Computed values

Compound; Symmetry; Case; Method; Result
NiAl; R-3m; -; GGA-PBE; "ρλ perpendicular to the c-axis 7.651 10⁻¹⁶ Ω m²; ρ × λ parallel to the c axis 8.891 10⁻¹⁶ Ω m²"
TaVN; P3m1; on the lattice of TaNbN; GGA-PBE; "ρλ perpendicular to the c-axis 11.66 10⁻¹⁶ Ω m²; ρ × λ parallel to the c axis 11.64 10⁻¹⁶ Ω m²"
D022 TaGa3; -; on the lattice of TaAl3; GGA-PBEsol; "ρλ perpendicular to the c-axis 31.16 10⁻¹⁶ Ω m²; ρ × λ parallel to the c axis 34.34 10⁻¹⁶ Ω m²"
RuIr; P-3m1; -; GGA-PBE; "ρλ perpendicular to the c-axis 5.003 10⁻¹⁶ Ω m²; ρ × λ parallel to the c axis 5.863 10⁻¹⁶ Ω m²"
L10 AuCu; -; -; LDA; "ρλ perpendicular to the c-axis 8.506 10⁻¹⁶ Ω m²; ρ × λ parallel to the c axis 9.129 10⁻¹⁶ Ω m²"
9R Li; R-3m; -; BLYP; "ρλ perpendicular to the c-axis 9.319 10⁻¹⁶ Ω m²; ρ × λ parallel to the c axis 9.684 10⁻¹⁶ Ω m²; total energy with respect to the body-centered cubic phase -3.09 meV/atom"
Ti2AgAl; P4/mmm; on the lattice of Ti2RuAl; GGA-PBE; "ρλ perpendicular to the c-axis 10.69 10⁻¹⁶ Ω m²; ρ × λ parallel to the c axis 24.55 10⁻¹⁶ Ω m²"
α-Ta2C; P-3m1; -; GGA-PBE; "ρλ perpendicular to the c-axis 24.90 10⁻¹⁶ Ω m²; ρ × λ parallel to the c axis 19.91 10⁻¹⁶ Ω m²"
L10 PdHg; -; -; optB88-vdW; "ρλ perpendicular to the c-axis 14.66 10⁻¹⁶ Ω m²; ρ × λ parallel to the c axis 9.222 10⁻¹⁶ Ω m²"
hcp Ti; -; -; GGA-PBEsol; "ρλ perpendicular to the c-axis 12.23 10⁻¹⁶ Ω m²; ρ × λ parallel to the c axis 9.691 10⁻¹⁶ Ω m²"
L10 NbIr; -; -; GGA-PBEsol; "ρλ perpendicular to the c-axis 5.759 10⁻¹⁶ Ω m²; ρ × λ parallel to the c axis 6.277 10⁻¹⁶ Ω m²"
RhCo3; R-3m; -; GGA-PBEsol; "ρλ perpendicular to the c-axis 5.236 10⁻¹⁶ Ω m²; ρ × λ parallel to the c axis 6.249 10⁻¹⁶ Ω m²"